DFT results

RuGa2 (Fddd) was studied in hybrid DFT (HSE06), where its valence band complexity factor N_v*K* from HSE06 equals 1.1, its m_h* in the lightest direction (HSE06) equals 0.12 m_0, its largest principal hole effective mass (HSE06) equals 0.28 m_0, its min[E_VB1(k) − E_VB2(k)] for the top two valence bands near the VBM (HSE06) equals 1.28 eV, its assured valence-band Fermi surface complexity factor N_v*K* from HSE06 equals 1.1 and its assured hole density-of-states effective mass (HSE06) equals 0.20 m_0.
PtSnTe (P2_13) was studied in hybrid DFT (HSE06), where its valence band complexity factor N_v*K* from HSE06 equals 8.4, its m_h* in the lightest direction (HSE06) equals 0.23 m_0, its largest principal hole effective mass (HSE06) equals 0.23 m_0, its min[E_VB1(k) − E_VB2(k)] for the top two valence bands near the VBM (HSE06) equals 0.46 eV, its assured valence-band Fermi surface complexity factor N_v*K* from HSE06 equals 8.4 and its assured hole density-of-states effective mass (HSE06) equals 0.97 m_0.
Within hybrid DFT (HSE06), ZnBeTe2 (I-42d) is found to have a valence band complexity factor N_v*K* from HSE06 of 1.9, a m_h* in the lightest direction (HSE06) of 0.43 m_0, a largest principal hole effective mass (HSE06) of 0.44 m_0, a min[E_VB1(k) − E_VB2(k)] for the top two valence bands near the VBM (HSE06) of 0.00 eV, an assured valence-band Fermi surface complexity factor N_v*K* from HSE06 of 1.9 and an assured hole density-of-states effective mass (HSE06) of 0.66 m_0.
Pb2TeSe (R-3m) was studied in hybrid DFT (HSE06), where its valence band complexity factor N_v*K* from HSE06 equals 2.4, its m_h* in the lightest direction (HSE06) equals 0.07 m_0, its largest principal hole effective mass (HSE06) equals 0.08 m_0, its min[E_VB1(k) − E_VB2(k)] for the top two valence bands near the VBM (HSE06) equals 0.78 eV, its assured valence-band Fermi surface complexity factor N_v*K* from HSE06 equals 1.0 and its assured hole density-of-states effective mass (HSE06) equals 0.07 m_0.
Within hybrid DFT (HSE06), Cu4CdZnGe2S8 (P-42m) is found to have a valence band complexity factor N_v*K* from HSE06 of 2.0, a m_h* in the lightest direction (HSE06) of 0.81 m_0, a largest principal hole effective mass (HSE06) of 0.89 m_0, a min[E_VB1(k) − E_VB2(k)] for the top two valence bands near the VBM (HSE06) of 0.02 eV, an assured valence-band Fermi surface complexity factor N_v*K* from HSE06 of 2.0 and an assured hole density-of-states effective mass (HSE06) of 1.30 m_0.
Within hybrid DFT (HSE06), Be2SnGeP4 (I-4) is found to have a valence band complexity factor N_v*K* from HSE06 of 1.2, a m_h* in the lightest direction (HSE06) of 0.39 m_0, a largest principal hole effective mass (HSE06) of 0.44 m_0, a min[E_VB1(k) − E_VB2(k)] for the top two valence bands near the VBM (HSE06) of 0.06 eV, an assured valence-band Fermi surface complexity factor N_v*K* from HSE06 of 1.2 and an assured hole density-of-states effective mass (HSE06) of 0.46 m_0.
CdZn3Se4 (P-43m) was studied in hybrid DFT (HSE06), where its valence band complexity factor N_v*K* from HSE06 equals 1.9, its m_h* in the lightest direction (HSE06) equals 0.72 m_0, its largest principal hole effective mass (HSE06) equals 0.72 m_0, its min[E_VB1(k) − E_VB2(k)] for the top two valence bands near the VBM (HSE06) equals 0.00 eV, its assured valence-band Fermi surface complexity factor N_v*K* from HSE06 equals 1.9 and its assured hole density-of-states effective mass (HSE06) equals 1.10 m_0.
Ag2AlBSe4 (I-4) was studied in hybrid DFT (HSE06), where its valence band complexity factor N_v*K* from HSE06 equals 2.7, its m_h* in the lightest direction (HSE06) equals 0.80 m_0, its largest principal hole effective mass (HSE06) equals 0.89 m_0, its min[E_VB1(k) − E_VB2(k)] for the top two valence bands near the VBM (HSE06) equals 0.26 eV, its assured valence-band Fermi surface complexity factor N_v*K* from HSE06 equals 1.2 and its assured hole density-of-states effective mass (HSE06) equals 0.81 m_0.
Within hybrid DFT (HSE06), Ag2InBSe4 (I-4) is found to have a valence band complexity factor N_v*K* from HSE06 of 3.3, a m_h* in the lightest direction (HSE06) of 0.71 m_0, a largest principal hole effective mass (HSE06) of 1.25 m_0, a min[E_VB1(k) − E_VB2(k)] for the top two valence bands near the VBM (HSE06) of 0.10 eV, an assured valence-band Fermi surface complexity factor N_v*K* from HSE06 of 2.0 and an assured hole density-of-states effective mass (HSE06) of 1.40 m_0.
Within hybrid DFT (HSE06), CuHg2BSe4 (I-4) is found to have a valence band complexity factor N_v*K* from HSE06 of 0.6, a m_h* in the lightest direction (HSE06) of 0.62 m_0, a largest principal hole effective mass (HSE06) of 0.70 m_0, a min[E_VB1(k) − E_VB2(k)] for the top two valence bands near the VBM (HSE06) of 0.08 eV, an assured valence-band Fermi surface complexity factor N_v*K* from HSE06 of 0.6 and an assured hole density-of-states effective mass (HSE06) of 0.45 m_0.
Within hybrid DFT (HSE06), Zn2SnGeAs4 (I-4) is found to have a valence band complexity factor N_v*K* from HSE06 of 1.6, a m_h* in the lightest direction (HSE06) of 0.38 m_0, a largest principal hole effective mass (HSE06) of 0.39 m_0, a min[E_VB1(k) − E_VB2(k)] for the top two valence bands near the VBM (HSE06) of 0.01 eV, an assured valence-band Fermi surface complexity factor N_v*K* from HSE06 of 1.6 and an assured hole density-of-states effective mass (HSE06) of 0.53 m_0.
Within hybrid DFT (HSE06), defect chalcopyrite ZnGa2Te4 is found to have a valence band complexity factor N_v*K* from HSE06 of 1.1, a m_h* in the lightest direction (HSE06) of 0.52 m_0, a largest principal hole effective mass (HSE06) of 0.53 m_0, a min[E_VB1(k) − E_VB2(k)] for the top two valence bands near the VBM (HSE06) of 0.03 eV, an assured valence-band Fermi surface complexity factor N_v*K* from HSE06 of 1.1 and an assured hole density-of-states effective mass (HSE06) of 0.57 m_0.
CaCd2P2 (P-3m1) was studied in hybrid DFT (HSE06), where its valence band complexity factor N_v*K* from HSE06 equals 1.4, its m_h* in the lightest direction (HSE06) equals 0.52 m_0, its largest principal hole effective mass (HSE06) equals 0.60 m_0, its min[E_VB1(k) − E_VB2(k)] for the top two valence bands near the VBM (HSE06) equals 0.02 eV, its assured valence-band Fermi surface complexity factor N_v*K* from HSE06 equals 1.4 and its assured hole density-of-states effective mass (HSE06) equals 0.70 m_0.
InP was studied in hybrid DFT (HSE06), where its valence band complexity factor N_v*K* from HSE06 equals 2.1, its m_h* in the lightest direction (HSE06) equals 0.55 m_0, its largest principal hole effective mass (HSE06) equals 0.55 m_0, its min[E_VB1(k) − E_VB2(k)] for the top two valence bands near the VBM (HSE06) equals 0.00 eV, its assured valence-band Fermi surface complexity factor N_v*K* from HSE06 equals 2.1 and its assured hole density-of-states effective mass (HSE06) equals 0.89 m_0.
Within hybrid DFT (HSE06), Cd5TeS4 (I-4m2) is found to have a valence band complexity factor N_v*K* from HSE06 of 1.8, a m_h* in the lightest direction (HSE06) of 0.42 m_0, a min[E_VB1(k) − E_VB2(k)] for the top two valence bands near the VBM (HSE06) of 0.35 eV, an assured valence-band Fermi surface complexity factor N_v*K* from HSE06 of 1.7 and an assured hole density-of-states effective mass (HSE06) of 0.90 m_0.
PrLuSe3 (Cmcm) was studied in hybrid DFT (HSE06) (remark: without spin-orbit coupling), where its valence band complexity factor N_v*K* from HSE06 equals 1.2, its m_h* in the lightest direction (HSE06) equals 0.28 m_0, its largest principal hole effective mass (HSE06) equals 1.21 m_0, its min[E_VB1(k) − E_VB2(k)] for the top two valence bands near the VBM (HSE06) equals 0.24 eV, its assured valence-band Fermi surface complexity factor N_v*K* from HSE06 equals 1.2 and its assured hole density-of-states effective mass (HSE06) equals 0.65 m_0.
Within hybrid DFT (HSE06), Cu2CdGeTe2S2 (C2) is found to have a valence band complexity factor N_v*K* from HSE06 of 1.0, a m_h* in the lightest direction (HSE06) of 0.25 m_0, a largest principal hole effective mass (HSE06) of 1.42 m_0, a min[E_VB1(k) − E_VB2(k)] for the top two valence bands near the VBM (HSE06) of 0.08 eV, an assured valence-band Fermi surface complexity factor N_v*K* from HSE06 of 1.0 and an assured hole density-of-states effective mass (HSE06) of 0.45 m_0.
pyrite-type RuSe2 was studied in hybrid DFT (HSE06), where its valence band complexity factor N_v*K* from HSE06 equals 6.0, its m_h* in the lightest direction (HSE06) equals 2.70 m_0, its largest principal hole effective mass (HSE06) equals 2.70 m_0, its min[E_VB1(k) − E_VB2(k)] for the top two valence bands near the VBM (HSE06) equals 0.00 eV, its assured valence-band Fermi surface complexity factor N_v*K* from HSE06 equals 5.0 and its assured hole density-of-states effective mass (HSE06) equals 7.25 m_0.
Within hybrid DFT (HSE06), Ga2GeTe4 (I-4) is found to have a valence band complexity factor N_v*K* from HSE06 of 5.3, a m_h* in the lightest direction (HSE06) of 0.41 m_0, a largest principal hole effective mass (HSE06) of 3.03 m_0, a min[E_VB1(k) − E_VB2(k)] for the top two valence bands near the VBM (HSE06) of 1.25 eV, an assured valence-band Fermi surface complexity factor N_v*K* from HSE06 of 5.3 and an assured hole density-of-states effective mass (HSE06) of 1.76 m_0.
Within hybrid DFT (HSE06), CdZn4Se5 (R3m) is found to have a valence band complexity factor N_v*K* from HSE06 of 1.5, a m_h* in the lightest direction (HSE06) of 0.43 m_0, a min[E_VB1(k) − E_VB2(k)] for the top two valence bands near the VBM (HSE06) of 0.15 eV, an assured valence-band Fermi surface complexity factor N_v*K* from HSE06 of 1.5 and an assured hole density-of-states effective mass (HSE06) of 0.83 m_0.
Within hybrid DFT (HSE06), Cd3ZnTe4 (P-43m) is found to have a valence band complexity factor N_v*K* from HSE06 of 1.9, a m_h* in the lightest direction (HSE06) of 0.54 m_0, a largest principal hole effective mass (HSE06) of 0.54 m_0, a min[E_VB1(k) − E_VB2(k)] for the top two valence bands near the VBM (HSE06) of 0.00 eV, an assured valence-band Fermi surface complexity factor N_v*K* from HSE06 of 1.9 and an assured hole density-of-states effective mass (HSE06) of 0.83 m_0.
AgCuS (Cmcm) was studied in hybrid DFT (HSE06), where its valence band complexity factor N_v*K* from HSE06 equals 1.4, its m_h* in the lightest direction (HSE06) equals 0.29 m_0, its largest principal hole effective mass (HSE06) equals 1.95 m_0, its min[E_VB1(k) − E_VB2(k)] for the top two valence bands near the VBM (HSE06) equals 0.12 eV, its assured valence-band Fermi surface complexity factor N_v*K* from HSE06 equals 1.4 and its assured hole density-of-states effective mass (HSE06) equals 0.73 m_0.
stannite-type Cu2HgSiTe4 was studied in hybrid DFT (HSE06), where its valence band complexity factor N_v*K* from HSE06 equals 1.9, its m_h* in the lightest direction (HSE06) equals 0.37 m_0, its largest principal hole effective mass (HSE06) equals 0.42 m_0, its min[E_VB1(k) − E_VB2(k)] for the top two valence bands near the VBM (HSE06) equals 0.00 eV, its assured valence-band Fermi surface complexity factor N_v*K* from HSE06 equals 1.9 and its assured hole density-of-states effective mass (HSE06) equals 0.60 m_0.
Ag2InGaSeS3 (P1) was studied in hybrid DFT (HSE06), where its valence band complexity factor N_v*K* from HSE06 equals 1.3, its m_h* in the lightest direction (HSE06) equals 0.47 m_0, its largest principal hole effective mass (HSE06) equals 1.50 m_0, its min[E_VB1(k) − E_VB2(k)] for the top two valence bands near the VBM (HSE06) equals 0.10 eV, its assured valence-band Fermi surface complexity factor N_v*K* from HSE06 equals 1.3 and its assured hole density-of-states effective mass (HSE06) equals 0.98 m_0.
Ga5As3Te3 (Pmm2) was studied in hybrid DFT (HSE06), where its valence band complexity factor N_v*K* from HSE06 equals 1.8, its m_h* in the lightest direction (HSE06) equals 0.18 m_0, its largest principal hole effective mass (HSE06) equals 24.27 m_0, its min[E_VB1(k) − E_VB2(k)] for the top two valence bands near the VBM (HSE06) equals 0.82 eV, its assured valence-band Fermi surface complexity factor N_v*K* from HSE06 equals 1.8 and its assured hole density-of-states effective mass (HSE06) equals 0.65 m_0.
Within hybrid DFT (HSE06), MgCd2Se2S (Cmc2_1) is found to have a valence band complexity factor N_v*K* from HSE06 of 0.9, a m_h* in the lightest direction (HSE06) of 1.09 m_0, a largest principal hole effective mass (HSE06) of 1.51 m_0, a min[E_VB1(k) − E_VB2(k)] for the top two valence bands near the VBM (HSE06) of 0.02 eV, an assured valence-band Fermi surface complexity factor N_v*K* from HSE06 of 0.9 and an assured hole density-of-states effective mass (HSE06) of 1.21 m_0.
ZnSnSbAs (Cc) was studied in hybrid DFT (HSE06), where its valence band complexity factor N_v*K* from HSE06 equals 1.3, its m_h* in the lightest direction (HSE06) equals 0.08 m_0, its largest principal hole effective mass (HSE06) equals 0.76 m_0, its min[E_VB1(k) − E_VB2(k)] for the top two valence bands near the VBM (HSE06) equals 0.09 eV, its assured valence-band Fermi surface complexity factor N_v*K* from HSE06 equals 1.3 and its assured hole density-of-states effective mass (HSE06) equals 0.22 m_0.
Within hybrid DFT (HSE06), Ag2ZnSnSeS3 (Cm) is found to have a valence band complexity factor N_v*K* from HSE06 of 2.4, a m_h* in the lightest direction (HSE06) of 0.30 m_0, a largest principal hole effective mass (HSE06) of 9.86 m_0, a min[E_VB1(k) − E_VB2(k)] for the top two valence bands near the VBM (HSE06) of 0.06 eV, an assured valence-band Fermi surface complexity factor N_v*K* from HSE06 of 2.4 and an assured hole density-of-states effective mass (HSE06) of 1.20 m_0.
TlPrS2 (R-3m) was studied in hybrid DFT (HSE06) (remark: without spin-orbit coupling), where its valence band complexity factor N_v*K* from HSE06 equals 1.0, its m_h* in the lightest direction (HSE06) equals 0.22 m_0, its largest principal hole effective mass (HSE06) equals 0.45 m_0, its min[E_VB1(k) − E_VB2(k)] for the top two valence bands near the VBM (HSE06) equals 1.23 eV, its assured valence-band Fermi surface complexity factor N_v*K* from HSE06 equals 1.0 and its assured hole density-of-states effective mass (HSE06) equals 0.34 m_0.
Cu2GaBSe4 (I-4) was studied in hybrid DFT (HSE06), where its valence band complexity factor N_v*K* from HSE06 equals 1.2, its m_h* in the lightest direction (HSE06) equals 0.55 m_0, its largest principal hole effective mass (HSE06) equals 0.76 m_0, its min[E_VB1(k) − E_VB2(k)] for the top two valence bands near the VBM (HSE06) equals 0.05 eV, its assured valence-band Fermi surface complexity factor N_v*K* from HSE06 equals 1.2 and its assured hole density-of-states effective mass (HSE06) equals 0.75 m_0.
Cd4ZnS5 (R3m) was studied in hybrid DFT (HSE06), where its valence band complexity factor N_v*K* from HSE06 equals 1.1, its m_h* in the lightest direction (HSE06) equals 0.83 m_0, its largest principal hole effective mass (HSE06) equals 3.77 m_0, its min[E_VB1(k) − E_VB2(k)] for the top two valence bands near the VBM (HSE06) equals 0.04 eV, its assured valence-band Fermi surface complexity factor N_v*K* from HSE06 equals 1.1 and its assured hole density-of-states effective mass (HSE06) equals 1.20 m_0.
Within hybrid DFT (HSE06), defect chalcopyrite ZnAl2Se4 is found to have a valence band complexity factor N_v*K* from HSE06 of 2.2, a m_h* in the lightest direction (HSE06) of 1.09 m_0, a largest principal hole effective mass (HSE06) of 1.11 m_0, a min[E_VB1(k) − E_VB2(k)] for the top two valence bands near the VBM (HSE06) of 0.00 eV, an assured valence-band Fermi surface complexity factor N_v*K* from HSE06 of 2.2 and an assured hole density-of-states effective mass (HSE06) of 1.89 m_0.